At the LDA (VWN) level, Pt substituting for Pd (PtPd) in B2 PdLi (sublattice concentration 1/16) shows a density of states N(E) averaged over approximately EF ± 0.4 eV of 0.338 states/eV per atom.

At the DFT (PBE) level, Sr8GaHg7 [Fd-3m] (far pair) shows a density of states N(E) averaged over approximately EF ± 0.4 eV of 0.676 states/eV per atom and an energy of the pair relative to the two isolated defects of -0.004 eV.

According to DFT (PBE), Fe2As [P-62m] has a density of states N(E) averaged over approximately EF ± 0.4 eV of 1.021 states/eV per atom, a spin polarisation in the vicinity of the Fermi level of -62.61 % and a largest local magnetic moment (spin contribution) of 2.340 Bohr magnetons. In the lab, Fe2As (Cu2Sb type, P4/nmm) shows an ordered moment of 1.28 μB (for Fe, M(I) site).

According to rev-vdW-DF2, Al substituting for W (AlW) in WTaSe₂Te₂ [P6̄m2] (sublattice concentration 1/4) has a density of states N(E) averaged over approximately EF ± 0.4 eV of 0.593 states/eV per atom.

At the DFT (PBE) level, a neutral Ta-on-Nb antisite defect (TaNb) (site 1 of 4) in Nb₄TaHfN₆ [Pm] (supercell of 24 atoms) shows a density of states N(E) averaged over approximately EF ± 0.4 eV of 0.285 states/eV per atom.

According to DFT (PBEsol), InRu [Pm-3m] (remark: doubtful) has a density of states N(E) averaged over approximately EF ± 0.4 eV of 0.929 states/eV per atom.

At the rev-vdW-DF2 level, NiPtSi₂ [Pm] shows a density of states N(E) averaged over approximately EF ± 0.4 eV of 0.288 states/eV per atom.

At the DFT (r2SCAN) level, YLa [R3m] shows a density of states N(E) averaged over approximately EF ± 0.4 eV of 1.441 states/eV per atom.

At the DFT (PBEsol) level, S substituting for C (SC) (next to 2 Mo, 3 Ta and 1 W) in MoWTa₂C₄ [C2] (sublattice concentration 1/12) shows a density of states N(E) averaged over approximately EF ± 0.4 eV of 0.432 states/eV per atom.

At the RPBE level, a neutral C interstitial in tetragonal WSi2 [I4/mmm] (27-atom cell) shows a density of states N(E) averaged over approximately EF ± 0.4 eV of 0.153 states/eV per atom.

According to DFT (r2SCAN), NiCuAl [P3m1] has a density of states N(E) averaged over approximately EF ± 0.4 eV of 0.569 states/eV per atom.

According to TPSS, NbTaC₂ [P4/mmm] has a density of states N(E) averaged over approximately EF ± 0.4 eV of 0.333 states/eV per atom.